DFT results

| Formula | Space group | System | Functional | Result |
|---|---|---|---|---|
| CsK2BiF6 | R3 | under 6 GPa pressure | CAM-B3LYP | computed band gap 9.3 eV |
| Zn3S2Te | P3m1 | -1.5% biaxial strain in the (0001) plane | r2SCAN | volume 22 Å³ per atom |